{"compound": "the asymmetric 21.8° grain boundary (1 -5 3)/(1 -17 5) (Σ21) in bcc Mo", "method": "DFT (r2SCAN)", "Vxs/A [Å]": 0.18, "minimum Mo-Mo distance [Å]": 2.41}
{"compound": "asymmetric 27.8° grain boundary (2 -8 7)/(-10 4 1) (Σ13) in L12 Al3Sc", "method": "DFT (r2SCAN)", "Vxs/A [Å]": 0.38, "minimum Al-Al distance [Å]": 2.57, "minimum Al-Sc distance [Å]": 2.72, "minimum Sc-Sc distance [Å]": 2.93}
{"compound": "asymmetric 45.0° grain boundary (4 -4 1)/(-1 -14 10) (Σ99) in fluorite CoSi2", "method": "DFT (r2SCAN)", "Vxs/A [Å]": 0.15, "minimum Si-Si distance [Å]": 2.32, "minimum Si-Co distance [Å]": 2.15, "minimum Co-Co distance [Å]": 2.42}
{"compound": "asymmetric 43.2° grain boundary (5 -8 4)/(-10 -2 1) (Σ35) in fluorite PtAl2", "method": "DFT (r2SCAN)", "remark": "may depend on the cell's size", "Vxs/A [Å]": -0.12, "minimum Al-Al distance [Å]": 2.55, "minimum Al-Pt distance [Å]": 2.42, "minimum Pt-Pt distance [Å]": 2.81}
{"compound": "the asymmetric 43.2° grain boundary (5 -8 4)/(-10 -2 1) (Σ35) in CsCl-type IrAl", "method": "DFT (r2SCAN)", "Vxs/A [Å]": 0.46, "minimum Al-Al distance [Å]": 2.56, "minimum Al-Ir distance [Å]": 2.40, "minimum Ir-Ir distance [Å]": 2.65}
{"compound": "asymmetric 85° grain boundary in hexagonal close-packed ruthenium with boundary planes (1 -1 0 1)/(-5 6 -1 -7)", "method": "DFT (r2SCAN)", "Vxs/A [Å]": 0.22, "minimum Ru-Ru distance [Å]": 2.41}
{"compound": "asymmetric 48.9° grain boundary (1 -4 0)/(-10 -2 7) (Σ51) in L12 Al3Li", "method": "DFT (r2SCAN)", "Vxs/A [Å]": 0.46, "minimum Li-Li distance [Å]": 2.78, "minimum Li-Al distance [Å]": 2.67, "minimum Al-Al distance [Å]": 2.57}
{"compound": "RhAl (CsCl type) (1 0 0) APB, Rh-rich, displacement vector 1/2[1 -1 1]", "method": "DFT (r2SCAN)", "excess volume per area (against the perfect crystal with as many atoms) [Å]": 0.26, "minimum Al-Al distance [Å]": 2.98, "minimum Al-Rh distance [Å]": 2.50, "minimum Rh-Rh distance [Å]": 2.84}
{"compound": "the asymmetric 56° grain boundary (1 0 2)/(-4 3 -2) in MnP-type NiSi", "method": "DFT (r2SCAN)", "remark": "a lower structure may exist", "Vxs/A [Å]": 0.15, "minimum Si-Si distance [Å]": 2.47, "minimum Si-Ni distance [Å]": 2.18, "minimum Ni-Ni distance [Å]": 2.33}
{"compound": "asymmetric 26.5° grain boundary (7 -12 4)/(-13 -6 2) (Σ19) in CsCl-type NiAl", "method": "DFT (r2SCAN)", "Vxs/A [Å]": 0.25, "minimum Al-Al distance [Å]": 2.49, "minimum Al-Ni distance [Å]": 2.28, "minimum Ni-Ni distance [Å]": 2.44}
{"compound": "the asymmetric 52.2° grain boundary (3 -4 0)/(2 -11 10) (Σ75) in fcc Cu", "method": "DFT (r2SCAN)", "remark": "may depend on the cell's size", "Vxs/A [Å]": 0.21, "minimum Cu-Cu distance [Å]": 2.29}
{"compound": "24.7°/[110] asymmetric tilt boundary joining the (-6 6 5) plane of one grain to the (-7 7 1) plane of the other in CsCl-type RuAl", "method": "DFT (r2SCAN)", "Vxs/A [Å]": 0.32, "minimum Al-Al distance [Å]": 2.48, "minimum Al-Ru distance [Å]": 2.32, "minimum Ru-Ru distance [Å]": 2.33}